- Hf(OMe)4 adsorbed on TiN(111), with a full layer of O in the places of the next N, coverage 1.08 per nm², intact: r²SCAN+rVV10 (remark: an idealized termination; at best metastable, as a reacted form is lower in r2SCAN+rVV10; a bond of the surface opens) deformation energy of the surface 1.58 eV, deformation energy of the adsorbate 1.73 eV, interaction energy of the deformed adsorbate and surface -4.85 eV, nonlocal dispersion term of the adsorption energy -0.61 eV
- HfCp2Me2 adsorbed on amorphous HfO2 with 6.7 OH per nm², coverage 0.84 per nm², intact: r²SCAN+rVV10 (remark: one small patch, and a learned potential made the glass) deformation energy of the surface 0.08 eV, deformation energy of the adsorbate 0.08 eV, interaction energy of the deformed adsorbate and surface -1.37 eV, nonlocal dispersion term of the adsorption energy -0.77 eV
- H2S on α-cristobalite SiO2(101) with 2.4 trimethylsiloxy and 2.4 OH groups per nm², coverage 0.61 per nm², intact: r²SCAN+rVV10 (remark: one of several forms of this termination) deformation energy of the surface 0.12 eV, deformation energy of the adsorbate 0.00 eV, interaction energy of the deformed adsorbate and surface -0.60 eV, nonlocal dispersion term of the adsorption energy -0.19 eV, zero-point energy change on adsorption 0.07 eV, highest harmonic wavenumber of the adsorbate 2669 cm-1
- Si(OEt)4 adsorbed on Ru(0001), with a full layer of H in fcc hollows, coverage 0.99 per nm², intact: r²SCAN+rVV10 deformation energy of the surface 0.01 eV, deformation energy of the adsorbate 0.09 eV, interaction energy of the deformed adsorbate and surface -1.03 eV, nonlocal dispersion term of the adsorption energy -0.81 eV
- benzotriazole adsorbed on bare Mo(110), coverage 0.89 per nm², intact: r²SCAN+rVV10 deformation energy of the surface 0.48 eV, deformation energy of the adsorbate 2.44 eV, interaction energy of the deformed adsorbate and surface -7.01 eV, nonlocal dispersion term of the adsorption energy -0.90 eV
- HfBr4 adsorbed on Cl-terminated Si(100)-(2×1) with one Cl per dimer atom, coverage 0.85 per nm², intact: r²SCAN+rVV10 (remark: at best metastable, as a reacted form is lower in r2SCAN+rVV10) deformation energy of the surface 0.00 eV, deformation energy of the adsorbate 0.00 eV, interaction energy of the deformed adsorbate and surface -0.37 eV, nonlocal dispersion term of the adsorption energy -0.28 eV, zero-point energy change on adsorption 0.01 eV, highest harmonic wavenumber of the adsorbate 276 cm-1
- Hf(NEt2)4 adsorbed on amorphous Si3N4 with 4.3 NH2 and 4.3 NH per nm², coverage 0.43 per nm², intact: r²SCAN+rVV10 (remark: one small patch, and a learned potential made the glass; the surface is metastable, as it has a lower form) deformation energy of the surface 0.04 eV, deformation energy of the adsorbate 0.13 eV, interaction energy of the deformed adsorbate and surface -1.31 eV, nonlocal dispersion term of the adsorption energy -0.89 eV
- WCl6 adsorbed on bare NiSi(010), in the setting Pnma, whose b is the shortest axis, coverage 0.89 per nm², intact: r²SCAN+rVV10 (remark: the thin slab distorts; the surface is metastable, as it has a lower form; at best metastable, as a reacted form is lower in r2SCAN+rVV10) deformation energy of the surface 0.44 eV, deformation energy of the adsorbate 4.97 eV, interaction energy of the deformed adsorbate and surface -8.93 eV, nonlocal dispersion term of the adsorption energy -0.86 eV
- CF3 adsorbed on fluorinated α-Al2O3(0001), with 15.3 bridging F per nm², coverage 0.73 per nm², intact: r²SCAN+rVV10 deformation energy of the surface 0.00 eV, deformation energy of the adsorbate 0.00 eV, interaction energy of the deformed adsorbate and surface -0.21 eV, nonlocal dispersion term of the adsorption energy -0.14 eV, zero-point energy change on adsorption 0.02 eV, highest harmonic wavenumber of the adsorbate 1223 cm-1
- Hf(NMe2)4 adsorbed on hydroxylated β-Ga2O3(010), with 5.8 terminal OH and 5.8 bridging OH per nm², coverage 0.73 per nm², intact: r²SCAN+rVV10 (remark: at best metastable, as a reacted form is lower in r2SCAN+rVV10) deformation energy of the surface 1.31 eV, deformation energy of the adsorbate 1.60 eV, interaction energy of the deformed adsorbate and surface -4.70 eV, nonlocal dispersion term of the adsorption energy -0.97 eV
- H2 adsorption on Si0.5Ge0.5(100), each dimer OH-terminated at Si and H-terminated at Ge, in an alternating (zigzag) arrangement along the row, coverage 0.82 per nm², intact: r²SCAN+rVV10 (remark: one random arrangement of the alloy) deformation energy of the surface 0.00 eV, deformation energy of the adsorbate 0.00 eV, interaction energy of the deformed adsorbate and surface -0.07 eV, nonlocal dispersion term of the adsorption energy -0.05 eV, zero-point energy change on adsorption 0.07 eV, highest harmonic wavenumber of the adsorbate 4364 cm-1
- SiBr4/RuAl(110), clean surface, coverage 1.00 per nm², intact: r²SCAN+rVV10 (remark: at best metastable, as a reacted form is lower in r2SCAN+rVV10) deformation energy of the surface 0.09 eV, deformation energy of the adsorbate 0.04 eV, interaction energy of the deformed adsorbate and surface -1.39 eV, nonlocal dispersion term of the adsorption energy -0.55 eV, zero-point energy change on adsorption 0.01 eV, highest harmonic wavenumber of the adsorbate 481 cm-1